Computed values

formula	method	remark	result
trigonal calcium metaantimonate (11-20) grown on trigonal SrGeTeO6(0001)	r2SCAN+rVV10	-	work of separation 0.494 J/m²; shortest distance across 2.58 Å; interface dipole 0.424 eV
rock-salt cadmium oxide (100) grown on monoclinic bismuth scandate (010)	r2SCAN+rVV10	-	shortest distance across 2.18 Å
fcc copper(100) grown on tetragonal Cu2HgGeS4(001)	r2SCAN+rVV10	this method failed a lab check: work of separation	work of separation 1.27 J/m²
cubic rubidium chloride (100) grown on rock-salt magnesium oxide (100)	r2SCAN+rVV10	-	work of separation 0.275 J/m²; shortest distance across 3.09 Å; interface dipole -0.180 eV